optB88-vdW//rev-vdW-DF2 predicts that the reaction Ir(MeCp)(chd)* → Ir(chd)* + (MeCp)* on Ir(211) precovered with 7.7 CO per nm² (1.82 nm² cell, chd: 1,3-cyclohexadiene) (remark: the same calculation in rev-vdW-DF2 missed its lab check on clean surfaces' barriers; it binds differently on the clean surface) has an energy of the transition state less that on the clean surface, both relative to the gas of 2.45 eV.
LAK on r2SCAN geometries predicts that an O atom (of a hydroxyl; neighbours Ga at 1.85 Å (which has 4 O), Zn at 2.20 Å (4 O), In at 2.22 Å (5 O); H at 1.015 Å; 1.01 Å from the defect) at interstitial H (charge +1; as a hydroxyl; nearest metals Ga at 2.5 Å, In at 2.7 Å, Zn at 2.7 Å, Zn at 2.7 Å and Zn at 2.9 Å) in amorphous 1:1:2 indium-gallium-zinc oxide (remark: such values missed their lab check; a learned potential made the glass) has a quadrupole coupling C_Q of ¹⁷O of -4.67 MHz and a field-gradient asymmetry η of 0.57.
r2SCAN+rVV10 predicts that the reaction AsH3(g) → AsH2* + H* (dissociative adsorption; AsH2 goes to the B atom and H to the Ge atom) at the two atoms of one dimer (bare Ge and bare B) on clean Ge(001) 2×1 (A = 2.56 nm² per surface cell) has a zero-point correction to the activation barrier (from the adsorbed state) of -0.13 eV, a zero-point correction to the transition-state energy (relative to the separated reactants) of -0.03 eV, a zero-point correction to the adsorption energy before reaction of 0.09 eV and a zero-point correction to the reaction energy (from the separated reactants to the product) of 0.05 eV.
transition-state theory on r2SCAN+rVV10 gives the reaction P=O + H2 → P(H)-OH of one molecule with one P=O bond in borophosphosilicate glass (BPSG) with 3 B and 2 P atoms per 14 Si atoms (Si28B6P4O75 cell) (at one 1.46 Å bond picked as typical, with the attacked P bonded to 4 O, and the double bond's O to 1 P) (remark: not checked against measurements; the glass is a bond-switching model; no tunnelling or back reaction) a log10 of the prefactor in s⁻¹ (including the zero-point term, 25 °C) of 11.0, a log10 of the rate constant in s⁻¹ (once the molecule is beside the bond, 400 °C) of -5.8, a log10 of the rate per bond in s⁻¹ (in equilibrium with the gas at 1 bar, 400 °C) of -9.8, a log10 of the prefactor in s⁻¹ (including the zero-point term, 400 °C) of 10.8, a log10 of the rate constant in s⁻¹ (once the molecule is beside the bond, 900 °C) of 1.1 and a log10 of the rate per bond in s⁻¹ (in equilibrium with the gas at 1 bar, 900 °C) of -2.9.
r2SCAN+rVV10 on r2SCAN geometries gives one additional Rh atom in normal-density a-SiO2 (bond-switching model) (charge q = +1, average of all cells) (remark: not checked against measurements; the glass is a bond-switching model) a barrier to migrate 10 Å from its lowest site of 0.74 eV.
DFT-r2SCAN gives Ca on Al's site next to a vacancy of Al in wurtzite AlN (P63mc) (net spin 1 μB at charge +1 and 0 μB at charge 0) (remark: the same atoms are lower as another defect; such values missed their lab check) a relaxation energy (charge +1, from the geometry of charge 0) of 0.53 eV, a Huang Rhys factor (charge +1, from the geometry of charge 0) of 9.0, an effective phonon energy (charge +1, along the +1/0 configuration coordinate) of 45 meV, a relaxation energy (charge 0, from the geometry of charge +1) of 0.59 eV, a Huang Rhys factor (charge 0, from the geometry of charge +1) of 9.6 and an effective phonon energy (charge 0, along the +1/0 configuration coordinate) of 49 meV.
r2SCAN with semicore states predicts that an O atom (bonded to 1 In and 2 Ga at 1.83 to 2.16 Å) (the higher in coupling of 2 such) in non-crystalline In-Ga oxide of metal composition In:Ga = 1:1 (defect-free, melt-quenched sample 6) (remark: such values missed their lab check; a learned potential made the glass) has a quadrupole coupling C_Q of ¹⁷O of 5.68 MHz.
r2SCAN+rVV10 gives Zn/Ge co-substituted wurtzite GaN with cation-site fractions of 25% Zn and 25% Ge (zero external stress, random alloy modelled by one Ga24Zn12Ge12N48 SQS) (remark: this method missed its lab check) an optical permittivity perpendicular to c of 5.77 and an optical permittivity along c of 5.97.
DFT-r2SCAN gives an O atom (bonded to 1 In and 2 Ga; 2.85 Å from the defect) at an O vacancy with one H 2.2 Å away (charge -1; as H on metal; the missing O was bonded to 3 Ga; the metals nearest to the vacant site are Ga at 1.6 Å, Ga at 1.6 Å, Ga at 2.5 Å, Ga at 3.2 Å and Ga at 3.3 Å) in amorphous In-Ga-Zn oxide (In:Ga:Zn = 1:3:2) (remark: such values missed their lab check; a learned potential made the glass; metals trap two of the electrons, and in HSE06 such forms are almost never as stable as charge +1) a quadrupole coupling C_Q of ¹⁷O of 5.14 MHz and a field-gradient asymmetry η of 0.10.
a mean-field microkinetic model on r2SCAN+rVV10//rev-vdW-DF2 (worse than guessing on published processes) predicts that thermal Ni(EtCp)2/H2O2 ALD of Ni on Ni(111) (doses: 10 Pa for 2 s then 100 Pa for 10 s, with 5 s purges) (remark: this model missed its lab check; the model has no sink for the precursor's carbon, so any that stays limits growth; self-limited growth, with solid C favoured) has a net Ni growth per cycle (200 °C) of 0.47 atoms/nm².
DFT-r2SCAN predicts that an In atom (with a share of the trapped electrons; neighbours O at 2.15, 2.20, 2.22, 2.32 and 2.48 Å; nearest metal In at 2.82 Å; 3.98 Å from the defect) at interstitial H (charge -1; as a hydroxyl; nearest metals In at 2.5 Å, In at 2.6 Å, In at 2.7 Å, In at 2.8 Å and In at 2.9 Å) in glassy In2O3 (remark: such values missed their lab check, which had only other elements; a learned potential made the glass; it may ionize in a larger cell; metals trap two of the electrons, and in HSE06 such forms are almost never as stable as charge +1; includes a lasting rearrangement of the glass) has a quadrupole coupling C_Q of ¹¹⁵In of 296 MHz and a field-gradient asymmetry η of 0.75.
r2SCAN ΔSCF on r2SCAN+rVV10 geometries predicts that a C atom (in CH3; bonded to 3 H, and to Pt of the surface) of the adsorbed product of the step OMe* → O* + CH3* (earlier: OMe is adsorbed alone) on bare Pt(111) (coverage 0.94 per nm²) (remark: not checked against measurements; the program warned about the relaxation's electronic state; the product may have lower forms) has a core-level C 1s binding-energy shift (relative to C bonded to 3 H and O in gaseous MeOH, after adding the adsorbate-free surface's work function) of -3.73 eV, an initial-state part of the C 1s shift (relative to C bonded to 3 H and O in gaseous MeOH, after adding the adsorbate-free surface's work function) of 0.14 eV and a final-state (screening) part of the C 1s shift (relative to C bonded to 3 H and O in gaseous MeOH, after adding the adsorbate-free surface's work function) of -3.87 eV.
HSE06 on r2SCAN geometries gives an H atom (neighbours Ga at 1.63 Å (which has 4 O), In at 2.24 Å (5 O); nearest O at 2.49 and 2.52 Å) at an O vacancy with one H 4.1 Å away (charge -1; as H on metal; the missing O was bonded to 2 Ga and 1 Zn; the metals nearest to the vacant site are In at 2.0 Å, In at 2.1 Å, In at 2.4 Å, Ga at 2.8 Å and Ga at 3.5 Å) in glassy InGaZnO4 (remark: such values missed their lab check, which had only other elements; a learned potential made the glass; it may ionize in a larger cell; metals trap two of the electrons, and in HSE06 such forms are almost never as stable as charge +1) a quadrupole coupling C_Q of ²H of 0.049 MHz and a field-gradient asymmetry η of 0.26.
r2SCAN-D4/SMD//B3LYP-D4 gives the HfF3-OSi(OH)3 + HF2⁻ reaction in water (Hf–O bond breaking, Hf silicate cluster model) (plus 3 explicit H2O, etchant conc. 1 M, route beginning with attachment of the incoming group to the metal) (remark: this method missed its lab check; in ωB97M-V/SMD it lies below a neighboring minimum, so is no barrier from that side; includes the metal's uptake of water; the metal may hold too few waters; forms with a further bridge, which can be much lower, were left out) a Gibbs energy of the third transition state relative to the separated reactants (H transfer, 25 °C) of -148.5 kJ/mol.
DFT-r2SCAN gives an In atom (bonded to 7 O; 3.20 Å from the defect) at an O vacancy holding two H (charge 0; as two H on metals; the missing O was bonded to 2 Ga; nearest metals Ga at 1.7 Å, Ga at 1.9 Å, Ga at 2.6 Å, In at 3.4 Å and In at 3.5 Å) in non-crystalline In-Ga oxide of metal composition In:Ga = 1:2 (remark: such values missed their lab check, which had only other elements; a learned potential made the glass; includes a lasting rearrangement of the glass) a quadrupole coupling C_Q of ¹¹⁵In of -75 MHz and a field-gradient asymmetry η of 0.64.
r2SCAN+rVV10 gives a free-standing (110) film of 6 cation layers cut from tetragonal (P42/nmc) ZrO2 (indexed on a 3.6 × 3.6 × 5.2 Å cell, with 1 × (3 O replaced by 2 N) on each face per 26 Å² cell) (remark: not checked against measurements; it may have no barrier to the lower form; only metastable; the k-mesh can miss a band edge) an ionisation energy (mean of both faces) of 6.77 eV, an electron affinity (mean of both faces) of 3.67 eV and a calculated band gap (counting any surface states) of 3.10 eV.
TASK on r2SCAN geometries gives AlN (P63mc) with O on 2.78% of the N sites (1.3×10²¹ cm⁻³) (periodic array of neutral dopants, at the undoped r2SCAN lattice, no spin-orbit coupling) (remark: the same calculation in HSE06 missed its lab check) an optical effective mass along c (undoped host with as many electrons in rigid bands) of 0.447 m_e and an optical effective mass perpendicular to c (undoped host with as many electrons in rigid bands) of 0.523 m_e.
HSE06 at r2SCAN's lattice gives the (C_Si + V_Si) complex in zinc-blende SiGe (F-43m) (an ordered alloy, charge -1, Cs symmetry, local vibrational mode: the highest of 3) (remark: the ground state's spin is unsure; the cell may be too small) a harmonic wavenumber (64-site cell, one k-point) of 547 cm-1.
LAK on r2SCAN geometries gives R3m-phase InGaZnO4 doped on the O site at Br/(Br + O) = 2.78 at.% (1.4×10²¹ Br atoms/cm³) (Ga and Zn each in their own layers, supercell of neutral dopants, m dopant site with 1 Ga and 3 Zn nearest neighbors, lattice constants from undoped r2SCAN, SOC not included) (remark: not checked against measurements) a number of free electrons per dopant of 1.
r2SCAN+rVV10 gives an adsorbed Ta monomer on W(110) stretched biaxially by 3% (remark: this method missed its lab check on metal adatoms) an adsorption energy from the free atom (negative if bound) of -7.627 eV.
rev-vdW-DF2 gives PH3 on unpassivated ZrN(100) (adsorbed without dissociation, 0.73/nm²) (remark: the same calculation in r2SCAN+rVV10 missed its lab check; the program warned about an electronic state) an adsorption energy (negative if bound) of -0.70 eV.
PW6B95-D3(BJ)//ωB97X-D3(BJ) predicts that the gas-phase ligand exchange ZrF4 + SiH2I2 → ZrF3I + SiH2FI (remark: not checked against measurements) has a reaction enthalpy at 298 K of -15.5 kJ/mol.
HISS predicts that a vacancy of Hf next to interstitial H in monoclinic HfO2 (P21/c) (net spin 0 μB at charge -1 and 1 μB at charge -2, in a metastable form at charge -2) (remark: a lower electronic state was found; one charge is never the lowest (negative U); such values missed their lab check) has a relaxation energy (charge -1, from the geometry of charge -2) of 3.88 eV.
DFT-HSE06 gives the Pt_i defect in InAl3As4 (P-43m) (chemically ordered alloy) (remark: a lower state may be missing; a charge may not be stable; this method missed its lab check) a lowest stable charge of -1 e.
DFT-HSE06 predicts that the (Zr_Si + O_i) complex in alpha-quartz SiO2 (P3221) (net spin moment: 1 μB for charge -1, 0 μB for charge -2, metastable defect configuration for charge -1) (remark: such barriers missed their lab check, and real ones can be far lower) has a classical capture barrier from the configuration-coordinate curves (electron capture at charge -1) of 0.35 eV, a Marcus capture barrier (electron capture at charge -1) of 0.43 eV and a Marcus capture barrier (hole capture at charge -2) of 0.64 eV.
ωB97X-D3(BJ) predicts that the gas-phase ligand-exchange reaction Al(N(CH3)2)3 + Si2H6 → AlH(N(CH3)2)2 + CH3N(CH3)SiH2SiH3 has an activation entropy at 298 K and 1 bar (from separated reactants, singlet path) of -179.8 J/(mol K) and a zero-point contribution to the activation enthalpy (from separated reactants, singlet path) of 9.4 kJ/mol.
HSE06 on r2SCAN geometries predicts that the O atom (of those within 4 Å) whose 1s level changes most at an O vacancy holding one H (charge -1; with two electrons trapped on metals) in amorphous Ga-Zn oxide (Ga:Zn = 5:1) (remark: such values missed their lab check; a learned potential made the glass; some sites include a lasting rearrangement of the glass) has a size of the quadrupole coupling C_Q of ¹⁷O (mean over 27 sites) of 5.04 MHz, a size of the quadrupole coupling C_Q of ¹⁷O (lowest of 27 sites) of 2.14 MHz, a size of the quadrupole coupling C_Q of ¹⁷O (highest of 27 sites) of 7.00 MHz, a scatter (1σ) of the size of the quadrupole coupling C_Q of ¹⁷O (over 27 sites) of 1.14 MHz, a size of the quadrupole coupling C_Q of ¹⁷O (mean over the 4 sites where it's bonded to 2 Ga) of 6.31 MHz and a size of the quadrupole coupling C_Q of ¹⁷O (mean over the 4 sites where it's bonded to 2 Ga and 1 Zn) of 4.94 MHz.
DFT-HSE06 gives Zr on La's site in hexagonal La2O3 (P-3m1) (charge 0, spin 1/2, about Cs symmetry, nucleus: O with 1 Zr at 2.15 Å and 3 La at 2.32 to 2.37 Å, 2.15 Å from the atom with the most spin) (remark: this charge is never the stable one) an isotropic ¹⁷O hyperfine coupling a of -6.45 MHz, an axial ¹⁷O hyperfine coupling b (A∥ = a + 2b) of -6.03 MHz, a net spin on the atom (in its Voronoi cell) of 0.072 electrons, a net s spin on the atom (in its PAW sphere) of 0.001 electrons and a net p spin on the atom (in its PAW sphere) of 0.025 electrons.
r2SCAN on r2SCAN+rVV10 geometries gives one Ne atom in La2Si2O7 with an amorphous structure (remark: not checked against measurements; a learned potential made the glass; in some cells counted from a lower form of the glass, or a structure isn't fully relaxed) a solution energy at the lowest site (from the free gas, negative if bound, median over 5 cells) of 0.14 eV.
DFT-HSE06 predicts that the Cu_Mo defect in 2H-MoTe2 (P63/mmc) (remark: this charge state isn't settled) has a distance from the Cu atom to its nearest neighbour, Te (charge -2) of 2.50 Å, a displacement of the Cu atom from the lattice site (charge -2) of 1.00 Å, a distance from the Cu atom to its nearest neighbour, Te (charge -4) of 2.49 Å and a displacement of the Cu atom from the lattice site (charge -4) of 1.01 Å.
DFT-r2SCAN predicts that an additional S atom in a-Ru50Ta50 (average over simulation cells) (remark: not checked against measurements; a learned potential made the glass) has a zero-point correction to the solution energy at the most stable site (from triplet S2 gas) of 0.04 eV.
rev-vdW-DF2 predicts that F loss from MoF6* to give MoF5* and F* on the Si-terminated (112) facet of tetragonal-phase MoSi2 already covered by 7.3 F adatoms per nm² (in-plane cell area 1.24 nm²) (remark: this method missed its lab check on clean surfaces' barriers; the surface itself rearranges; the layer rearranges into a higher form than its reference, and a lower one may exist; may include a further rebuilding of the surface; the saddle is mainly another motion than the bond's breaking; the clean surface's value is doubtful) has an energy of the transition state less that on the clean surface, both relative to the gas of 1.63 eV.